Calculated properties

At the scalar-relativistic r²SCAN level, an isolated pair of neutral Zn and Y atoms (lowest electronic state found, relative to the separate atoms) (remark: not checked against measurements) shows a V(r = 2 Å) of 2.492 eV, a V(r = 2.2 Å) of 0.919 eV, a V(r = 2.4 Å) of 0.165 eV, a V(r = 2.6 Å) of -0.134 eV and a V(r = 2.8 Å) of -0.269 eV.
According to scalar-relativistic PBE0, an isolated pair of neutral F and Rb atoms (lowest electronic state found, relative to the separate atoms) (remark: not checked against measurements) has a V(r = 0.15 Å) of 11001.1 eV, a V(r = 0.2 Å) of 6428.3 eV, a V(r = 0.25 Å) of 4098.2 eV, a V(r = 0.3 Å) of 2697.7 eV, a V(r = 0.35 Å) of 1836.8 eV and a V(r = 0.4 Å) of 1292.2 eV.